Compound & Symmetry & Functional & Result \\
\hline
Pt2PoSe3 & C2/m & r2SCAN+rVV10 & states at the Fermi level per eV per atom of its element (Pt 5d) 0.051; states at the Fermi level per eV per atom of its element (Po 6p) 0.15; states at the Fermi level per eV per atom of its element (Se 4p) 0.11 \\
Ni2SiP & P21/c & DFT (r2SCAN) & width of hyperbolic range 0.00 eV; mean interband ε2 from 800 to 2500 nm 27 \\
Sn2W3Cl14 & P1 & r2SCAN+U+rVV10 & calculated least direct gap 0.90 eV; calculated band gap with spin-orbit coupling 0.89 eV \\
Y2W2O7 & C2/m & r2SCAN+U & net magnetic moment 0.00 μB per atom \\
Cu6Au5Ge & Immm & DFT (r2SCAN) & states at Fermi level with spin-orbit coupling 0.28 per eV per atom \\
ZrAuSb2 & Amm2 & DFT (r2SCAN) & mean Bader basin volume (Zr) 15.1 Å³; mean Bader basin volume (Au) 23.1 Å³; mean Bader basin volume (Sb) 27.0 Å³ \\
Mg5Pd4Ga & P4/mmm & DFT (r2SCAN) & nearest neighbours (Mg–Pd) 2.72 Å; nearest neighbours (Mg–Ga) 2.86 Å \\
Sc3Pd4Al & I4/mmm & DFT (r2SCAN) & mean Bader basin volume (Sc) 10.5 Å³; mean Bader basin volume (Pd) 23.4 Å³; mean Bader basin volume (Al) 10.6 Å³ \\